Calculated properties

| Formula | Symmetry | Case | Functional | Remark | Result |
|---|---|---|---|---|---|
| electron-impact fragmentation of SiCl2(CO) gas into the anion SiCl2⁻ and the cation CO⁺ | - | - | ωB97M-V//ωB97X-D3(BJ) | not checked against measurements | reaction threshold energy from thermochemistry at 0 K 13.19 eV |
| near-interface oxygen vacancy in a-Al2O3/a-InGaZnO4 | - | 1.6 Å into the amorphous InGaZnO4 from interface 2, total charge +1, reaction: H in the O vacancy → the vacancy + H on a nearby anion | HISS | one path at one site in one model; not checked against measurements | forward activation energy 1.80 eV |
| Ba-substituted perovskite SrTiO3 (3 Ba on Sr sites per 4 formula units) | - | lowest arrangement found, (001) film at +2% biaxial strain, space group Pmm2, pseudocubic axes a ≤ b | r2SCAN+rVV10 | not checked against measurements; for one orientation of the dopants; omits the quantum motion that keeps real SrTiO3 non-polar; includes local shifts around the defects | mean polar displacement Δ_Ti along a 0.150 Å; mean Ti polar displacement along the b axis 0.150 Å; average polar displacement of Ti along c 0.000 Å |
| slab of AlN(0001) passivated with NH2 on ¾ of its uppermost Al atoms and NH3 on the remaining ¼, after one-for-one replacement of NH2 by Br to a coverage of 1.0 Br/nm² | - | reaction NH2(surface) + HBr(g) → Br(surface) + NH3(g), 1.00 nm^2 surface supercell | RPA@PBEsol//r2SCAN+rVV10 | not checked against measurements; the polar slab has an unscreened field | mean ΔE_rxn from zero up to this coverage -0.94 eV |
| amorphous In-Zn-O with In:Zn = 1:1 | - | O atom (bonded to 2 In and 2 Zn; 2.68 Å from the defect) at an O vacancy (charge +2; the missing O was bonded to 1 In and 3 Zn; nearest metals Zn at 2.3 Å, Zn at 2.3 Å, Zn at 2.5 Å, In at 2.5 Å and Zn at 3.0 Å) | HSE06 on r2SCAN geometries | such values missed their lab check; a learned potential made the glass | ¹⁷O quadrupole coupling constant (C_Q) -2.46 MHz |
| gas-phase reaction SnH2(NMe2)2 → SnH(NMe2)2 + H | - | - | PBE0-D3(BJ) | - | length of the Sn-H bond to the dissociating ligand before dissociation 1.718 Å; total WMBO to the leaving ligand 0.89; inverse compliance constant of the breaking bond 210 N/m; q_Bader(LG), reactant (LG = leaving group) -0.36 e; D_e (frozen fragment geometries) 304 kJ/mol |
| N* on clean TiN(100) | - | adsorbate loading of 0.86 per nm² | r2SCAN+rVV10 | a bond of the surface opens | E_def(surface) 2.98 eV; E_int between the deformed adsorbate and surface -6.82 eV; non-local van der Waals contribution to the adsorption energy -0.10 eV; ΔZPE of adsorption 0.10 eV; highest-frequency harmonic mode of the adsorbate 925 cm⁻¹ |
| gas-phase electron-impact dissociative ionization e + Pt(OAc)2 → Pt(OAc)⁺ + OAc + 2e | - | - | r2SCAN-D4//ωB97X-D3(BJ) | not checked against measurements | reaction threshold energy from thermochemistry at 0 K 12.69 eV |
| the reaction TaCp(CO)4(g) + 2 SiH3N(CH3)2(g) → TaSi2(s) + 2 CH3NCH2(g) + 5/3 CH3CCH(g) + 4 CO(g) + 19/6 H2(g) | - | - | optB88-vdW//rev-vdW-DF2 | this method missed its lab check, putting depositions too far uphill | electronic reaction energy ΔE_r 7.53 eV; Δ_rG at 200 °C, p_i = 1 bar for every gas 1.63 eV; Δ_rG at 300 °C, p_i = 1 bar for every gas 0.54 eV; Δ_rG at 400 °C, p_i = 1 bar for every gas -0.55 eV |
| amorphous InGaZnO4 (cooled at 3 K/ps) | - | O atom (bonded to 1 In and 2 Ga; 2.91 Å from the defect) at interstitial H (charge -1; as a hydroxyl; nearest metals Ga at 2.3 Å, Ga at 2.5 Å, In at 2.7 Å, In at 2.9 Å and Ga at 2.9 Å) | DFT-r2SCAN | not checked against measurements; a learned potential made the glass; it may ionize in a larger cell; metals trap two of the electrons, and in HSE06 such forms are almost never as stable as charge +1; includes a lasting rearrangement of the glass; without the cell's charged background, about 0.2 eV higher per unit of positive charge; with the core hole its sign may differ | initial-state ΔBE(O 1s) vs. the O mean in the defect-free film 0.57 eV; initial-state ΔBE(O 1s) vs. the same atom without the defect -0.02 eV |
| 4H-SiC | P63mc | vacancy of Si next to interstitial F, 4H polytype, charge 0, spin 3/2, on the hexagonal site of Si, about Cs symmetry, nucleus: Si with 4 C at 1.84 to 1.89 Å, 1.84 Å from the atom with the most spin, mean of 5 alike | DD-PBE0 on HSE06 geometries | a state with opposed spins is lower; not HSE06's ground state; the isotropic part lacks core polarization | isotropic part of the ²⁹Si hyperfine tensor 10.5 MHz; b(²⁹Si) (A∥ = a + 2b) 0.12 MHz |
| Lu-doped wurtzite Al0.67Sc0.33N with Lu on 2.08% of cation sites | - | stress-free, one Al31Sc16LuN48 SQS, most favourable unconstrained ferroelectric reversal path identified in a cell of 48 f.u. | HSE06 on r2SCAN+rVV10 geometries | - | calculated band gap E_g (at the transition state) 3.93 eV |
| the reaction Rh(acac)(CO)2* + O* → Rh(CO)2* + CH3C(O)2CHC(CH3)O* on Rh(111) precovered with 5.1 O per nm² | - | 1.57 nm² cell, acac: acetylacetonate | RPBE//rev-vdW-DF2 | the barrier may be too low, as DFT didn't follow the whole path; DFT didn't follow the whole path | E_a relative to separately adsorbed reactants 1.80 eV |
| zinc-blende Si0.5Ge0.5 | - | V(Ge), an ordered alloy, charge -1, spin 1/2, about Cs symmetry, nucleus: Si with 4 Ge at 2.40 to 2.43 Å, 7.52 Å from the atom with the most spin | PBEsol on HSE06 geometries | a lower, rearranged state exists; the state is in doubt; the ground state is unsure; the isotropic part lacks core polarization | isotropic part of the ²⁹Si hyperfine tensor -18.1 MHz; b(²⁹Si) (A∥ = a + 2b) -3.84 MHz |
| In(SiCl3)Cl⁻ formation by electron attachment to gas-phase In(SiCl3)Cl2 with loss of a neutral chlorine atom | - | - | PBE0-D3(BJ)//ωB97X-D3(BJ) | not checked against measurements | reaction threshold energy from thermochemistry at 0 K 0.58 eV |
| In-doped wurtzite Ga0.75Sc0.25N with In on 2.08% of cation sites | - | fully relaxed, single Ga35Sc12InN48 SQS | r2SCAN+rVV10 | not checked against measurements | thickness coupling coefficient kt² 7.1 % |